[PBE+D4] In3Al2NAs4 (space group R3m, no. 160) (remark: doubtful: it includes the strain energy of another functional's geometry): formation enthalpy = -0.13 eV/atom
[DFT (LDA)] Ga6Te3Se2S, sheet (remark: doubtful): EA = 3.91 eV
[DFT-PBEsol] B31 nickel monosilicide, (100) surface, 10.3 Å slab: nearest-neighbor distance averaged over all atoms = 2.262 Å, film thickness measured between the outermost atomic centers = 9.335 Å, minimum atomic pair distance r_min = 2.225 Å
[vdW-DF-C09] intermetallic Li2AgCd, thin film exposing the (110) face, approximately 9 Å thick, with Au on the outermost Ag sites: average DOS within approximately ±0.2 eV of the Fermi level = 0.487 states/eV per atom
[DFT-PBEsol] Hf2CN (space group Pmmn, no. 59), (010) surface, 9.1 Å slab: work function Φ = 2.90 eV
[DFT-PBEsol] intermetallic AuCuSn2 (space group P-3m1, no. 164), (11-20) surface, 6.5 Å slab: average DOS within approximately ±0.2 eV of the Fermi level = 0.587 states/eV per atom
[DFT (LDA)] fluorite-type cobalt disilicide (space group Fm-3m, no. 225), (110) surface, 5.6 Å slab (remark: doubtful: it includes the strain energy of another functional's geometry): specific surface energy = 2.05 J/m2
[DFT-PBEsol] CoCrS2Br2, neutral missing Co atom in a sheet, simulation box of 36 atoms (remark: doubtful): net spin magnetisation per cell = 13.83 μB
[DFT-PBE] Ti2CO6 (space group C222, no. 21): average bond length from C to its 4 closest atoms = 1.388 Å
[revPBE+D3(BJ)] zinc-blende aluminium phosphide (space group F-43m, no. 216), (110) surface, 7.7 Å slab (remark: doubtful: it includes the strain energy of another functional's geometry): specific surface energy = 1.29 J/m2
[DFT-PBE] Mg2Pb, (110) film, about 10 Å thick, with Cd for the outermost Pb: average DOS within approximately ±0.2 eV of the Fermi level = 0.539 states/eV per atom
[SCAN] C15 HfV2 (space group Fd-3m), Mn substituting for Hf, 1 in 8: average DOS within approximately ±0.4 eV of the Fermi level = 1.754 states/eV per atom
[DFT-r2SCAN] B20 iron monosilicide, (001) surface, 6.6 Å slab: magnetization M = 0.84 μB/atom
[DFT-PBE] ordered In0.125Ga0.25Al0.625N (space group P-42m, no. 111), Hg incorporated on the Al sublattice (site 2 of 2), on 1 of 10 sublattice sites: a = 4.551 Å, unit-cell parameter c = 9.180 Å, average distance from the dopant site to its 4 nearest neighbors = 2.219 Å, relative variation of the volume per atom = 3.240 %
[WC] rutile hafnium dioxide (space group P4_2/mnm, no. 136), (001) surface, 6.4 Å slab: EA = 2.22 eV [lab value: HfO2 (phase not stated): electron affinity 2.7 eV]
[DFT-PBEsol] HfZrCN (space group R3m, no. 160), (11-20) surface, 9.7 Å slab: work function Φ = 3.28 eV
[PET-OMat-S (machine-learned potential)] MoSi2-type Ti2Zn (space group I4/mmm, no. 139), neutral missing Ti atom, in the zinc-rich limit, using a cell of 27 atoms: energy of formation = 2.14 eV
[PBE+D3(BJ)] ordered NbSe1.75Te0.25 (space group P3m1, no. 156): a = 3.447 Å, unit-cell parameter c = 24.84 Å
[DFT-PBE] Pb2ZrTiO6 (space group Pmm2), Tl substituting for Pb, 1 in 8 (remark: doubtful: it includes the strain energy of another functional's geometry): energy of substitution = 1.96 eV
[DFT-PBEsol] bcc iron: a = 2.788 Å [lab value: a = 2.86 Å (bcc, 298 K)]
[DFT-PBE] vanadium cobalt silicide VCoSi (space group Pnma, no. 62), (010) surface, 7.1 Å slab: average DOS within approximately ±0.2 eV of the Fermi level = 1.335 states/eV per atom
[DFT-PBE] intermetallic LuLaPt2Bi2 (space group R3m, no. 160): average DOS within approximately ±0.4 eV of the Fermi level = 0.102 states/eV per atom
[PW91] Ni2InBi (space group Pmn21), (100) surface, 4.0 Å film: work function Φ = 3.90 eV
[DFT-r2SCAN] TiRuV4W2O20 (space group Pm): atomic volume = 15.3 A^3/atom